Simulation summary

| formula | symmetry | system | functional | remark | result | lab value |
|---|---|---|---|---|---|---|
| β1-NiZn | P4/mmm | - | r2SCAN meta-GGA | - | bulk modulus B 171 GPa | - |
| (100) F32Hg7PbRb16 surface | P4/mmm | - | r2SCAN meta-GGA | perhaps lowered by a distortion | surface energy 0.25 J/m^2 | - |
| Al16HoO64Si16Sr7 | P-3 | - | r2SCAN meta-GGA | 4f moments left out | total magnetic moment per atom 0.00 μB/atom | - |
| Ca(SCN)2 | C2/c | - | r2SCAN+rVV10 | - | ρ_calc 2.21 g/cm³; energy relative to competing phases 186 meV atom⁻¹; cohesive energy 5.30 eV/atom | - |
| CHf2N | R-3m | Co interstitial (Co_i) | r2SCAN meta-GGA | - | Co–host binding energy for a single guest atom -5.64 eV; effective volume of one added cobalt atom 14.7 Å^3; net spin moment change of the simulation cell after inserting one cobalt atom 0.00 μB | - |
| Nb5P4 | I4/m | - | r2SCAN meta-GGA | - | ρ_calc 6.07 g/cm³; cohesive energy 5.95 eV/atom; electronic density of states at the Fermi level N(EF) 0.369 per eV per atom | - |
| (312) Al4CoFe3 surface | I4/mmm | - | r2SCAN meta-GGA | - | surface energy 2.23 J/m^2 | - |
| O3PaTl | Pm-3m | - | r2SCAN meta-GGA | - | ρ_calc 9.56 g/cm³; energy relative to competing phases -45 meV atom⁻¹; cohesive energy 6.32 eV/atom | - |
| MnRhAl2 | P4/mmm | - | r2SCAN meta-GGA | - | total magnetic moment per atom 0.65 μB/atom | - |
| L21 AlFe2V | - | - | DFT (PBEsol) | - | modulus of rigidity 148 GPa; elastic modulus (E) 369 GPa | - |
| TiSnSb | Fddd | - | r2SCAN meta-GGA | - | bulk modulus B 91 GPa | - |
| In2O5P | P-1 | - | HSE06 hybrid DFT | - | calculated band gap 3.34 eV | - |
| H6MgSr2 | P-3m1 | - | r2SCAN meta-GGA | - | formation enthalpy -0.54 eV/atom | - |
| CuIn32As7P24 | Cmm2 | - | r2SCAN+rVV10 | - | calculated band gap 0.46 eV | - |
| rock salt NZr | - | spin-restricted | r2SCAN+rVV10 | - | formation enthalpy -2.02 eV/atom | NZr (B1, Fm-3m): formation enthalpy = -365.5 kJ/mol, or -1.894 eV/atom |
| Ca4S3Se | Pm-3m | - | HSE06 hybrid DFT | - | calculated minimum direct band gap 3.29 eV | - |
| (101) MnNb36Si23 surface | Pmm2 | - | r2SCAN meta-GGA | - | surface energy 2.42 J/m^2 | - |
| Al3Fe7 | C2/m | - | r2SCAN meta-GGA | - | calculated band gap 0.00 eV | - |
| (111) O8PbW2 surface | P2/c | - | r2SCAN meta-GGA | - | surface energy 0.52 J/m^2 | - |
| (011) GeO32Si7Zn16 surface | Cm | - | r2SCAN meta-GGA | - | surface energy 0.82 J/m^2 | - |
| AuO4P | C2/c | - | HSE06 with spin-orbit coupling where it matters, over all directions | - | electron effective mass 4.51 m₀ | - |
| Cs3O6Te2Tl | P-3 | - | HSE06 hybrid DFT | - | total magnetic moment per atom 0.00 μB/atom | - |
| CoNi | Pmma | - | r2SCAN meta-GGA | - | volume 10.6 Å^3/atom | - |
| AcCClN2 | P2_1/m | - | r2SCAN+rVV10 | - | total magnetic moment per atom 0.00 μB/atom | - |
| (10-17) CsPrSe2 surface | R-3m | - | r2SCAN+rVV10 | - | surface energy 0.47 J/m^2 | - |
| As2Bi4S3 | R-3m | - | r2SCAN+rVV10 | - | total magnetic moment per atom 0.00 μB/atom | - |
| (001) BGa7N8 surface | Cm | - | band alignment in G0W0 (on r2SCAN's bands) | from the mean of two faces 0.4 eV apart | G₀W₀ ionisation potential (IP) 7.04 eV; depth of the G0W0 quasiparticle conduction band edge below the vacuum level 3.31 eV | - |
| BMgNaO3 | C2/c | - | HSE06 hybrid DFT | - | calculated band gap 5.66 eV | - |
| AgGaSTe | Cc | - | DD-r2SCANH with spin-orbit coupling | - | calculated band gap 1.74 eV | - |
| Pr12Ni6Sb | Im-3 | - | r2SCAN+rVV10 | - | elongation of the equilibrium crystal shape 1; equilibrium crystal shape (ECS) flatness 1; ⟨γ⟩_Wulff 1.06 J/m^2; 5 nm particle formation energy -0.080 eV/atom; sphericity of the equilibrium crystal shape 0.97; relative area of the {100} form in the equilibrium morphology 10.7 % | - |
| Ta2Te | P4/nmm | - | r2SCAN+rVV10 | - | elongation of the equilibrium crystal shape 1; equilibrium crystal shape (ECS) flatness 4.94; dominant facet family's share of the equilibrium crystal shape (ECS) area 69 %; ⟨γ⟩_Wulff 0.59 J/m^2; 5 nm particle formation energy -0.105 eV/atom; sphericity of the equilibrium crystal shape 0.62 | - |
| YPd2Si2 | I4/mmm | (103) surface | r2SCAN meta-GGA | - | vacuum work function 4.12 eV | - |